DFT results

Within r²SCAN+rVV10, the reaction [C4H9O3P]H* + Ru(EtCp)(dmpd) → [C4H9O3P]Ru(EtCp)* + Hdmpd (Ru(EtCp)(dmpd) = (2,4-dimethylpentadienyl)(ethylcyclopentadienyl)ruthenium) at a full inhibitor layer of butylphosphonic acid (bound by BuPO3H2 + OH* → PC4H10O3* + H2O; 0.7 per nm²) on model SiOCH: methylated a-SiO2, 2.8 Si-CH3 nm⁻², 1.4 OH nm⁻² (1.45 nm² periodic slab model) (remark: one patch of a glass that a learned potential made; the slab may have a lower form) is found to have a d(H–C) of the reacting pair at the TS of 1.56 angstrom, a d(Ru–O) of the reacting pair at the TS of 2.19 angstrom, a d(O–H) of the reacting pair at the TS of 1.30 angstrom, a minimum reacting Ru-C separation at the transition state among 5 of 2.09 angstrom and a longest of 5 reacting Ru–C distances in the TS geometry of 4.01 angstrom.
an isolated pair of neutral He and Li atoms (lowest electronic state found, spin-unrestricted) was studied in scalar-relativistic r²SCAN, where its ⟨S²⟩(R = 0.6 Å) equals 0.75, its ⟨S²⟩(R = 0.7 Å) equals 0.75, its ⟨S²⟩(R = 0.8 Å) equals 0.75, its ⟨S²⟩(R = 0.9 Å) equals 0.75, its ⟨S²⟩(R = 1 Å) equals 0.75 and its ⟨S²⟩(R = 1.1 Å) equals 0.75.
An O atom (bonded to 1 In, 1 Ga and 1 Zn; 2.61 Å from the defect) at interstitial H (charge +1; as a hydroxyl; nearest metals Ga at 2.4 Å, In at 2.6 Å, Zn at 2.8 Å, Ga at 3.2 Å and Zn at 3.3 Å) in amorphous InGaZnO4 of low density (4.75 g/cm³) was studied in HSE06 on r²SCAN geometries (remark: such values missed their lab check; a learned potential made the glass), where its ¹⁷O quadrupolar coupling constant C_Q equals 5.17 MHz.
The reaction Ti* + NbCl5(g) → [1 Nb in Ti's place, with 1 Cl adsorbed]* + TiCl4(g) at a top Ti atom (originally bonded to 5 O) on bare rutile TiO2(110) (1.15 nm² cell) was studied in HSE06-D3(BJ)//r²SCAN+rVV10 (remark: not checked against measurements; sensitive to the slab's thickness), where its reaction energy of the conversion equals -0.88 eV.
the reaction SiCl3CH2CHCH2* → SiCl2CH2CHCH2* + Cl* on Si-terminated MnP-type RhSi(011) (axes b < a < c) was studied in rev-vdW-DF2, where its transition-state Si–Cl bond length for the bond being broken equals 2.49 angstrom, its absolute value of the transition-state imaginary frequency, frozen slab equals 119 cm-1, its transition-state net Bader charge of the adsorbate equals -1.52 e and its zero-point energy correction to the forward activation energy equals -0.04 eV.
H2 adsorbed on Al/Ni-terminated NiAl(110) precovered with 7.5 Al(CH3) per nm² (0.94 nm² cell) was studied in rev-vdW-DF2, where its q_Bader(ads) equals 0.00 e, its ΔWF on adsorption equals 0.00 eV and its highest harmonic wavenumber of the adsorbate equals 4282 cm-1.
[1-10](001) slip in niobium arsenide in #109 (interlayer distance across the slip plane: 1.97 Å) was studied in PBEsol on r²SCAN geometries (remark: not checked against measurements), where its unstable stacking fault energy γ_usf with relaxation only normal to the slip plane equals 1574 mJ/m².
MoO2Cl2 adsorbed on Mo(321) precovered with 10.8 H per nm² (1.11 nm² cell) was studied in r²SCAN+rVV10//rev-vdW-DF2 (remark: the same calculation in rev-vdW-DF2 missed its lab check on clean surfaces; a pose with a barely broken bond is lower; an adsorbed state may be short-lived; it may split as it lands), where its E_ads (negative if bound) equals -5.00 eV and its shift in adsorption energy vs. the clean surface (positive if weaker) equals 1.81 eV.
Within DFT-PBEsol, a single Ru adatom on two layers of pseudomorphic Ag on Ru(0001) (remark: not checked against measurements; the adatom is metastable, as it's lower once it enters or rearranges the surface; the added element's arrangement is assumed) is found to have a lowest hopping diffusion barrier of 0.053 eV and an activation barrier for atomic exchange between the adatom and the surface layer of 0.650 eV.
dissociative ionization of gaseous InHCl into InH + Cl⁺ + 2 e⁻ by electron impact was studied in r²SCAN-D4//ωB97X-D3(BJ) (remark: not checked against measurements), where its thermochemical reaction threshold ΔE(0 K) equals 15.96 eV.
Within ωB97X-D3(BJ), gaseous Si(CH3)3(OSiH2OSiH2OSiH2OSiH2Cl) is found to have an electric dipole magnitude of 1.73 D.
Within DFT (r2SCAN), a vanadium substitutional in iridium in #225 is found to have a point-defect relaxation volume from a 216-site supercell calculation of -1.5 Å3, a distance from the point-defect atom to the closest iridium atom of 2.69 angstrom and a Bader charge of the V defect atom of 1.39 e.
ZrO2 (Pca2₁) doped with Ce at 6.25% of the cation sublattice (in-plane cell vectors of the polar phase's (001) plane scaled by -2% biaxial strain, own orientation of lowest energy, one special quasi-random Zr30Ce2O64 cell) was studied in r²SCAN+rVV10, where its cell volume per cation equals 34.30 Å3 and its in-plane film stress, averaged over the two in-plane directions (tensile > 0) equals -1.0 GPa.
the electron-attachment-induced fragmentation of vapor-phase AlCl2(OH) into AlCl(OH)⁻ and neutral Cl was studied in B2GP-PLYP-D3(BJ)//ωB97X-D3(BJ) (remark: not checked against measurements), where its thermochemical reaction threshold ΔE(0 K) equals 3.10 eV.
Within RPBE//rev-vdW-DF2, the CCHCHCHCHO* + O* → CCHCHCHCO* + OH* step on the (211) surface of Rh is found to have a reaction barrier referenced to the separately adsorbed reactants of 1.60 eV.
Within DFT (r2SCAN), an In atom (bonded to 6 O; 3.97 Å from the defect) at interstitial H (charge -1; as a hydroxyl; nearest metals Ga at 2.5 Å, Zn at 2.7 Å, In at 2.8 Å, Ga at 3.4 Å and Zn at 3.6 Å) in amorphous indium gallium zinc oxide with an atomic ratio of In:Ga:Zn = 1:1:4 (remark: not checked against measurements; a learned potential made the glass; metals trap two of the electrons, and in HSE06 such forms are almost never as stable as charge +1; includes a lasting rearrangement of the glass; without the cell's charged background, about 0.2 eV higher per unit of positive charge; with the core hole its sign may differ) is found to have an In 1s binding energy shift in the initial-state approximation, relative to the In mean in the pristine film of -0.39 eV and an initial-state indium 1s core-electron binding energy minus that of the same atom without the defect of -0.29 eV.